DFT results

Q: What does r2SCAN+rVV10 give for RaWS$_4$(1 0 0) surface (space group I$\bar{4}$)?
A: The E$_{vac}$ − E$_{VBM}$ (semilocal DFT) is 6.36 eV and the EA (semi-local DFT) is 4.35 eV.

Task: estimate the r2SCAN+rVV10 result for Pb$_3$Mg$_4$TiO$_{12}$(11$\bar{2}$0) surface (space group R3).
Answer: E$_{vac}$ − E$_{VBM}$ (semilocal DFT) 7.62 eV and EA (semi-local DFT) 5.63 eV

Q: What does r2SCAN+rVV10 give for the (010) surface of PbZr3Si4O16 (space group Cm)?
A: The E$_{vac}$ − E$_{VBM}$ (semilocal DFT) is 8.15 eV and the EA (semi-local DFT) is 5.68 eV.

Task: estimate the r²SCAN result for the (0001) surface of ThZnPN (space group R-3m).
Answer: E$_{vac}$ − E$_{VBM}$ (semilocal DFT) 4.87 eV and EA (semi-local DFT) 3.53 eV

Task: estimate the r2SCAN+rVV10 result for vacancy-ordered double perovskite dipotassium hexachloropalladate(1 1 1) surface (atoms: as cut).
Answer: E$_{vac}$ − E$_{VBM}$ (semilocal DFT) 6.66 eV and EA (semi-local DFT) 5.34 eV

Q: What does r2SCAN+rVV10 give for KLiNb$_2$O$_6$(11$\bar{2}$0) surface (space group R3)?
A: The E$_{vac}$ − E$_{VBM}$ (semilocal DFT) is 6.67 eV and the EA (semi-local DFT) is 3.24 eV.

Q: What does r2SCAN+rVV10 give for RuSi$_4$P$_4$(1 0 1) surface (space group P1)?
A: The E$_{vac}$ − E$_{VBM}$ (semilocal DFT) is 5.57 eV and the EA (semi-local DFT) is 3.93 eV.

Task: estimate the r2SCAN+rVV10 result for the (11-20) surface of In2TeO6 (space group P321).
Answer: E$_{vac}$ − E$_{VBM}$ (semilocal DFT) 7.20 eV and EA (semi-local DFT) 5.11 eV